mTASK predicts that ZnSiN2 in P3m1 (+0.75% uniaxial strain along [11-20]) has a theoretical smallest direct gap of 1.839 eV.

rVV10 predicts that InBrI2 in Cm has a theoretical smallest direct gap of 1.472 eV.

PBE0+SOC gives RbIn4I5 in I4/m (+1.5% biaxial strain in the (001) plane) a theoretical smallest direct gap of 3.081 eV, an energy relative to the unstrained cell of 1.974 meV/atom and a mean in-plane stress, positive in tension of 0.443 GPa.

HSE06 gives RbKSc2S4 in P-6m2 a theoretical smallest direct gap of 3.692 eV.